r²SCAN run on CaMgSi [Pnma], (101) surface, ending in CaSi over Ca finished: shift of the outer Ca atoms toward the vacuum, relative to the slab midplane = 0.09 Å, shift of the outer Si atoms toward the vacuum, relative to the slab midplane = -0.12 Å
r²SCAN run on tetragonal SrRuO₃ [No. 140], dilute Cu solute (remark: it replaces Ru; with a chemical potential of -1.12 eV for the replaced atom) finished: enthalpy of dissolution of the solute from its elemental form = -0.56 eV